{"formula": "K3MnO4", "sg": "I-42m", "xc": "HSE06", "largest spin moment on one atom [μB]": 1.799}
{"formula": "tetragonal BaEuCu2Se2F2", "sg": "P4mm", "case": "+2% biaxial strain in the (001) plane", "xc": "HSE06", "largest spin moment on one atom [μB]": 6.719}
{"formula": "triclinic FeVAs2O8F2", "sg": "P-1", "xc": "r2SCAN", "largest spin moment on one atom [μB]": 4.179}
{"formula": "rhombohedral Mg2RuFeO6", "sg": "R3", "case": "R3 order with 77% unlike pairs", "xc": "PBEsol", "remark": "doubtful", "largest spin moment on one atom [μB]": 3.501, "energy relative to the R3 order with 100% unlike pairs [meV/atom]": 7.069}
{"formula": "tetragonal Na2MnSnS4", "sg": "I-4", "case": "on the lattice of Na2MnSnSe4", "xc": "vdW-DF-cx", "largest spin moment on one atom [μB]": 4.430}
{"formula": "monoclinic FeTaNbO6", "sg": "Cm", "case": "spins parallel", "xc": "HSE06", "largest spin moment on one atom [μB]": 3.687}
{"formula": "triclinic Cu2MnO2F", "sg": "P-1", "xc": "PBE+U", "largest spin moment on one atom [μB]": 4.500}
{"formula": "MnSe", "sg": "R-3m", "xc": "HSE03", "largest spin moment on one atom [μB]": 4.398}